With rSCAN, we obtain for cubic VScF₆ (Fm3̄m) (remark: doubtful: it includes the strain energy of another functional's geometry) a mixing energy relative to VF₃ and ScF₃ in the Pm3̄m structure of 22.59 meV/atom.